Relaxed structures from a DFT study of B on Si's site next to B on Si's site in Si2N2O (Cmc21)

They can include metastable forms and reference structures, such as a clean host or a free molecule. Learned potentials proposed many of the starting structures, and made any amorphous part.

A periodic cell (B2N64O32Si62, charge -2), relaxed in r2SCAN:
160
Lattice="-4.4423 -8.2515 -9.7119 4.4423 8.2515 -9.7119 13.327 2.7505 0" pbc="T T T"
N 1.945 -0.687 -17.755
N 6.38 2.07 -17.753
N 11.386 2.079 -17.749
O 8.879 1.151 -17.232
O 13.325 3.904 -17.249
Si 1.567 0.822 -16.999
Si 7.302 0.811 -17.019
Si 10.459 0.848 -16.976
Si 11.75 3.587 -16.965
N 2.486 -2.072 -15.316
N 1.938 0.672 -15.327
N 6.913 0.675 -15.34
N 10.83 0.724 -15.303
N 2.478 3.43 -15.324
N 6.396 3.432 -15.318
N 11.39 3.464 -15.304
O -0.018 -1.155 -14.801
O 8.887 -1.13 -14.803
O 4.418 1.615 -14.779
O 8.912 4.333 -14.767
Si 1.548 -0.83 -14.554
Si 7.306 -0.826 -14.581
Si 10.462 -0.784 -14.558
Si 6.002 1.925 -14.565
Si 2.833 1.921 -14.548
Si 11.747 1.99 -14.496
Si 7.347 4.662 -14.545
Si 10.492 4.681 -14.421
N 2.5 -3.438 -12.889
N 6.416 -3.428 -12.908
N 1.918 -0.676 -12.883
N 6.926 -0.678 -12.906
N 10.848 -0.626 -12.893
N 2.409 2.066 -12.887
N 6.377 2.07 -12.891
N 11.354 2.196 -12.854
N 6.943 4.824 -12.882
N 15.267 7.581 -12.902
N 10.904 4.821 -12.782
O 0.005 -4.344 -12.38
O 4.438 -1.612 -12.396
O 8.871 1.147 -12.382
O 13.188 3.845 -12.362
O 4.42 3.867 -12.39
O 9.062 6.516 -12.377
Si 1.576 -4.692 -12.141
Si -1.577 -4.637 -12.143
Si 2.855 -1.911 -12.141
Si 6.013 -1.925 -12.147
Si 1.412 0.833 -12.131
Si 7.307 0.831 -12.139
Si 10.473 0.924 -12.149
Si 2.836 3.568 -12.143
Si 6.007 3.591 -12.136
B 11.716 3.638 -12.134
B 10.534 6.206 -12.128
Si 7.499 6.313 -12.133
N 11.417 3.449 -10.584
N 10.811 6.183 -10.577
N -1.952 -4.804 -10.471
N 1.946 -4.814 -10.466
N 6.962 -4.812 -10.471
N 2.511 -2.059 -10.461
N 6.385 -2.068 -10.471
N 1.899 0.691 -10.462
N 6.922 0.679 -10.464
N 10.816 0.704 -10.476
N 2.484 3.444 -10.461
N 6.367 3.439 -10.456
N 7.001 6.187 -10.464
N 11.374 8.937 -10.464
N 15.263 8.947 -10.469
O -0.005 -6.629 -9.959
O 4.45 -3.908 -9.959
O 8.878 -1.144 -9.954
O 4.422 1.596 -9.951
O 8.895 4.297 -9.955
O 4.458 7.087 -9.962
O 13.314 7.116 -9.953
O 0.001 -1.193 -9.946
Si 11.756 1.983 -9.79
Si 10.493 4.676 -9.842
Si 11.706 7.383 -9.78
Si -1.576 -6.313 -9.715
Si 1.576 -6.332 -9.719
Si 2.875 -3.575 -9.715
Si 6.024 -3.578 -9.708
Si 1.557 -0.825 -9.71
Si 7.305 -0.825 -9.7
Si 10.454 -0.798 -9.726
Si 2.842 1.923 -9.719
Si 5.998 1.924 -9.704
Si 7.345 4.665 -9.713
Si 6.041 7.41 -9.727
Si 14.876 7.438 -9.707
Si 16.21 10.175 -9.709
N 11.375 2.086 -8.088
N 10.839 4.825 -8.11
N 11.369 7.564 -8.076
N -1.948 -6.18 -8.04
N 2.501 -3.435 -8.04
N 6.39 -3.433 -8.038
N 1.95 -0.683 -8.033
N 6.939 -0.695 -8.025
N 10.83 -0.675 -8.049
N 2.492 2.076 -8.035
N 6.379 2.052 -8.027
N 6.944 4.81 -8.036
N 15.272 7.587 -8.033
O -0.002 -4.347 -7.512
O 4.449 -1.604 -7.529
O 8.881 1.15 -7.508
O 4.444 3.903 -7.519
O 13.33 3.902 -7.527
O 8.881 6.647 -7.512
Si -1.58 -4.668 -7.282
Si 1.575 -4.674 -7.278
Si 2.878 -1.927 -7.279
Si 1.571 0.826 -7.278
Si 7.31 0.807 -7.253
Si 10.468 0.846 -7.309
Si 2.865 3.589 -7.282
Si 6.018 3.569 -7.278
Si 11.743 3.589 -7.332
Si 7.31 6.322 -7.28
Si 10.463 6.311 -7.328
Si 6.019 -1.941 -7.244
N 2.512 -2.082 -5.609
N 6.378 -2.089 -5.583
N 1.949 0.684 -5.604
N 6.925 0.655 -5.583
N 10.856 0.682 -5.633
N 6.397 3.421 -5.604
N 11.388 3.427 -5.64
N 2.487 3.454 -5.608
N 10.846 6.172 -5.641
O 8.87 -1.128 -5.105
O 4.431 1.62 -5.112
O 8.892 4.355 -5.093
O 0.028 -1.142 -5.029
Si 10.437 -0.819 -4.863
Si 2.862 1.943 -4.856
Si 11.767 1.924 -4.862
Si 7.314 4.671 -4.851
Si 10.473 4.671 -4.874
Si 7.28 -0.871 -4.778
Si 1.619 -0.835 -4.828
Si 6.011 1.906 -4.846
N 2.079 -0.681 -3.176
N 6.369 2.041 -3.174
N 2.486 2.099 -3.183
N 11.347 2.074 -3.196
N 6.906 -0.793 -3.122
O 8.844 1.122 -2.678
O 13.354 3.828 -2.696
Si 7.26 0.731 -2.436
Si 1.616 0.809 -2.434
Si 10.419 0.83 -2.432
Si 11.769 3.567 -2.437
N 1.95 0.686 -0.753
